1. Sr2PdAg in P21/m, monoclinic: DFT-r2SCAN second-order elastic constant C46 -0.2 GPa
2. SrCa2LaSe4 in P2/m: r2SCAN+rVV10 second-order elastic constant C46 16.2 GPa